{"compound": "loss of Cl⁻ from BCl2I on gas-phase electron attachment to leave neutral BClI", "method": "PBE0-D3(BJ)//ωB97X-D3(BJ)", "remark": "not checked against measurements", "thermochemical threshold energy at 0 K [eV]": 1.43}
{"compound": "gas-phase dissociative electron attachment e⁻ + AlCl(NMe2)2 → AlCl(NMe2) + NMe2⁻", "method": "B2GP-PLYP-D3(BJ)//ωB97X-D3(BJ)", "remark": "not checked against measurements", "thermochemical threshold energy at 0 K [eV]": 3.43}
{"compound": "the gas-phase ion-pair formation e⁻ + CH2SiMe3 → CH3Si(CH2)CH3⁺ + CH3⁻ + e⁻", "system": "parent molecule: trimethylsilylmethyl radical", "method": "PBE0-D3(BJ)//ωB97X-D3(BJ)", "remark": "not checked against measurements", "thermochemical threshold energy at 0 K [eV]": 10.00}
{"compound": "ion-pair production in the gas phase (e + C2Cl4 → CCl2CCl⁺ + Cl⁻ + e)", "system": "parent molecule: tetrachloroethylene", "method": "r2SCAN-D4//ωB97X-D3(BJ)", "remark": "not checked against measurements", "thermochemical threshold energy at 0 K [eV]": 8.86}
{"compound": "O-atom loss on electron ionization of gaseous OsO3 (products: OsO2⁺ + O + 2 e⁻)", "method": "ωB97M-V//ωB97X-D3(BJ)", "remark": "not checked against measurements; spin-contaminated", "thermochemical threshold energy at 0 K [eV]": 15.97}
{"compound": "gas-phase dissociative electron attachment e⁻ + Mg(NHMe)2 → Mg(NHMe)⁻ + NHMe", "method": "PBE0-D3(BJ)//ωB97X-D3(BJ)", "remark": "not checked against measurements", "thermochemical threshold energy at 0 K [eV]": 1.91}
{"compound": "ion-pair production in the gas phase (e + IrO2Cl2 → IrOCl2⁺ + O⁻ + e)", "method": "r2SCAN-D4//ωB97X-D3(BJ)", "remark": "not checked against measurements", "thermochemical threshold energy at 0 K [eV]": 11.62}
{"compound": "O-atom loss on electron ionization of gaseous ReO3 (products: ReO2⁺ + O + 2 e⁻)", "method": "PBE0-D3(BJ)//ωB97X-D3(BJ)", "remark": "not checked against measurements; a ground state's spin is unsure", "thermochemical threshold energy at 0 K [eV]": 15.68}